First-principles data

Fe substituting for Ni in YbNi2B2C (I4/mmm) (25% Fe) was studied in DFT (PBEsol) (remark: doubtful: the average over energy may be far from the value at the Fermi level itself, and can even change the other way), where its density of states within about 0.4 eV of the Fermi level equals 1.809 states/eV per atom.
Within r2SCAN meta-GGA, the (001) surface of CaMgAuAl (C2/m) (15.1 Å film) is found to have a density of states within about 0.2 eV of the Fermi level of 0.439 states/eV per atom.